{"compound": "barium calcium oxide (Ba₇CaO₈)", "space_group": "#225", "method": "DFT (r2SCAN)", "G [GPa]": 38, "E-modulus [GPa]": 99}
{"compound": "Pt4Ge3", "space_group": "I-43d", "method": "DFT (r2SCAN)", "crystallographic density D_x [g cm⁻³]": 13.03, "E_coh [eV/atom]": 5.21, "total DOS at the Fermi energy [per eV per atom]": 0.243}
{"compound": "Hf3NbGaGe7", "space_group": "Imm2", "system": "(001) surface", "method": "DFT (r2SCAN)", "remark": "on the first side of (001), next to Ge and Nb", "r²SCAN co-adsorption energy of adjacent H₂ fragments [eV]": 0.57}
{"compound": "Ta₂Sr₂Rb₃Cs₂O₈F₃", "space_group": "#2", "method": "a fit to the RPA's screening (on r²SCAN's bands)", "screening parameter μ [Å⁻¹]": 1.26}
{"compound": "FeK₈Sb₇S₁₆", "space_group": "#2", "method": "r²SCAN+rVV10", "net magnetization [μ_B/atom]": 0.0}
{"compound": "Zr2InCSb", "space_group": "R3m", "method": "DFT (r2SCAN)", "net magnetization [μ_B/atom]": 0.0}
{"compound": "RhB8", "space_group": "P-3m1", "method": "DFT (r2SCAN)", "formation enthalpy [eV/atom]": 0.1}
{"compound": "GeV₂MoO₁₀", "space_group": "#4", "method": "r²SCAN+U", "calculated energy band gap [eV]": 2.6}
{"compound": "Zr₁₀Lu₁₂GeSiO₄₂", "space_group": "#1", "method": "DFT (r2SCAN)", "crystallographic density D_x [g cm⁻³]": 6.72, "energy relative to competing phases [meV per atom]": 95, "E_coh [eV/atom]": 7.20}
{"compound": "MgB₂C₂(100) surface", "space_group": "#60", "method": "DFT (PBEsol)", "work function [eV]": 2.7}
{"compound": "AlNH₃PO₄", "space_group": "#143", "method": "r²SCAN+D4", "G [GPa]": 18, "E-modulus [GPa]": 45}
{"compound": "intermetallic ZrFe₂₄Ni₂₃", "space_group": "#69", "method": "DFT (PBEsol)", "G [GPa]": 92, "E-modulus [GPa]": 239}
{"compound": "Ba26HfCO26", "space_group": "Fm-3m", "method": "r²SCAN0", "volume [Å³ per atom]": 21}
{"compound": "magnesium gallium sulfide (Mg₁₁Ga₁₈S₃₆)", "space_group": "#1", "method": "hybrid DFT (HSE06)", "calculated minimum direct band gap [eV]": 3.80}
{"compound": "HfTaSe4", "space_group": "P2/m", "method": "r²SCAN+D4", "formation enthalpy [eV/atom]": -1.2}
{"compound": "SnMg₂GeN₄", "space_group": "#31", "method": "r²SCAN+rVV10", "crystallographic density D_x [g cm⁻³]": 4.85, "energy relative to competing phases [meV per atom]": 18, "E_coh [eV/atom]": 4.44}
{"compound": "Al₂ZnSiN₄", "space_group": "#26", "method": "DFT (r2SCAN)", "net magnetization [μ_B/atom]": 0.0}
{"compound": "PbO2", "space_group": "Pbca", "method": "hybrid DFT (HSE06)", "calculated energy band gap [eV]": 0.4, "lab value": "PbO2 (β, P42/mnm): optical gap = 1.7 eV"}
{"compound": "intermetallic Sc₉Zr₄Re₂₃", "space_group": "#157", "method": "DFT (r2SCAN)", "G [GPa]": 73, "E-modulus [GPa]": 198}
{"compound": "barium tin oxide (Ba₂SnO₄)", "space_group": "#123", "system": "element: O, temperature: 1200, vacancies: 2", "method": "PET-MAD corrected by r²SCAN, by classical dynamics", "log₁₀ D_tr of O (or upper bound) at 1200 K for a vacancy fraction of 2% on its sublattice (classical MD, DFT-corrected potential) [cm²/s]": -7.57, "log₁₀ of the 1200 K O ionic conductivity σ (O vacancy fraction 2%, may be an upper limit) [log₁₀ of S/cm]": -2.24, "activation energy of oxygen self-diffusion with 2% vacancies on the oxygen sublattice from molecular dynamics with a DFT-corrected interatomic potential [eV]": 0.76}
{"compound": "lanthanum nickel selenide (La₂Ni₂Se)", "space_group": "#194", "system": "(0001) face", "method": "DFT (r2SCAN)", "work function [eV]": 4.5}
{"compound": "RhPt₇O₁₅F", "space_group": "#146", "method": "B3LYP", "calculated energy band gap [eV]": 0.7}
{"compound": "L12 Co₃Ta", "space_group": "#221", "method": "DFT (r2SCAN)", "G [GPa]": 91, "E-modulus [GPa]": 244}
{"compound": "kusachiite (CuBi₂O₄)", "method": "r²SCAN+U", "Debye average elastic wave velocity (v_m) [km s⁻¹]": 1.95, "maximum sound velocity over all directions [km s⁻¹]": 4.02, "minimum sound velocity over all directions [km s⁻¹]": 1.44, "acoustic impedance Z (polycrystal) [MRayl]": 29.0, "Cahill minimum thermal conductivity κ_min at 300 K [W/(m K)]": 0.61}